We ran GGA-PBE on Pb3Mg2S4Se (space group R3m, #160) and found that its mean electron mass is 0.30 m_e.

When AgAlSSe (space group Cc, #9) is calculated with PBEsol+D3(BJ), the mean electron mass is 0.17 m_e.

We ran AM05 on ordered Ge0.25Si0.75O2 (space group Immm, #71) and found that its mean electron mass is 0.40 m_e.

When a two-dimensional (2D) nanosheet of HfSn3Se6S2 (under an in-plane biaxial strain of +1.5%) is calculated with r²SCAN, the mean electron mass is 0.31 m_e.

When ordered GeS0.25Se0.5Te0.25 (space group Pm, #6) (+2% (001) biaxial strain, out-of-plane dimension fixed) is calculated with r2SCAN+rVV10, the mean electron mass is 0.23 m_e.

We ran LDA+U on Y2HfTiO7 (space group Cm) (-3% biaxial strain in the (010) plane, other dimensions held) and found that its mean electron mass is 1.99 m_e.

We ran GGA-PBEsol on NaGeI3 (space group R3m, #160) and found that its mean electron mass is 0.17 m_e.

We ran optB88-vdW on ordered BaZr0.5Ti0.5O3 (space group P4/mmm, #123) (-2.25% (001) biaxial strain, out-of-plane dimension fixed) and found that its mean electron mass is 0.62 m_e.

When ordered In0.5Ga0.5N (space group Cm, #8) is calculated with r2SCAN+D3(BJ), the mean electron mass is 0.10 m_e.

We ran GGA-PBE on MgCdZnO3 (space group P3m1, #156) (-1.5% [1-100] uniaxial strain) and found that its mean electron mass is 0.19 m_e.

We ran vdW-DF-cx on MgSn5O6 (space group P4mm) (-0.75% biaxial strain in the (001) plane) and found that its mean electron mass is 0.37 m_e.

We ran GGA-PBEsol on ordered Sn0.5Ge0.25Si0.25O2 (space group C2, #5) and found that its mean electron mass is 0.46 m_e.

When ordered PbZr0.5Ti0.5O3 (space group Pmm2, #25) is calculated with GGA-PBEsol (remark: doubtful), the mean electron mass is 1.00 m_e.

When ordered In0.25Ga0.25Al0.5N (space group P-42m, #111) (+0.8% [001] uniaxial strain) is calculated with GGA-PBEsol, the mean electron mass is 0.21 m_e.

We ran GGA-PBE on AsIn3O6 (space group R3, #146) and found that its mean electron mass is 3.76 m_e.

We ran PW91 on ordered PbS0.125Se0.5Te0.375 (space group P3m1, #156) and found that its mean electron mass is 0.54 m_e.

When ZrCl4 (space group P2/c, #13) is calculated with rev-vdW-DF2 (remark: doubtful), the mean electron mass is 3.02 m_e.

We ran PBE+D3(BJ) on Sn2S3Se (space group Cm) (at 1.5 GPa) (remark: doubtful) and found that its mean electron mass is 0.29 m_e.

When Mg2SnSiO6 (space group R3) is calculated with PBE+U, the mean electron mass is 0.37 m_e.

When Ga2S2Te (space group I41md, #109) ((001) plane strained biaxially by -3.6%) is calculated with GGA-PBEsol (remark: doubtful), the mean electron mass is 0.34 m_e.

We ran PBE+U on SnWO5 (space group Pmc21) and found that its mean electron mass is 0.53 m_e.

When ordered SnZr0.5Ti0.5O3 (space group R3m, #160) is calculated with GGA-PBEsol, the mean electron mass is 1.30 m_e.

We ran GGA-PBE on Li6MgO4 (space group P63mc, #186) and found that its mean electron mass is 0.60 m_e.

When Sr2HfPbO6 (space group Fm-3m, #225) is calculated with r²SCAN (remark: doubtful), the mean electron mass is 0.35 m_e.

We ran r²SCAN on Ba3AsPO8 (space group R3m, #160) (+4.5% [0001] uniaxial strain) and found that its mean electron mass is 0.51 m_e.

We ran GGA-PBEsol on AlBAs2 (space group I212121, #24) (-2% [001] uniaxial strain) and found that its mean electron mass is 0.34 m_e.

We ran GGA-PBEsol on ordered SnSi0.5Ge1.5N4 (space group Cm, #8) and found that its mean electron mass is 0.18 m_e.

We ran LDA on Rb2AgSb (space group Cmcm) (-0.8% biaxial strain in the (100) plane) and found that its mean electron mass is 0.25 m_e.

We ran rSCAN on KSrVO4 (space group Pnma, #62) ((100) plane strained biaxially by +3%) (remark: doubtful) and found that its mean electron mass is 5.16 m_e.

When MgIr2O4 (space group Fd-3m, #227) ((001) plane strained biaxially by +3%) is calculated with mBJ (remark: doubtful), the mean electron mass is 0.79 m_e.

We ran r²SCAN on KCuH2O2 (space group C2, #5) and found that its mean electron mass is 0.88 m_e.

We ran GGA-PBE on SnSiN2O (space group Cc, #9) and found that its mean electron mass is 0.42 m_e.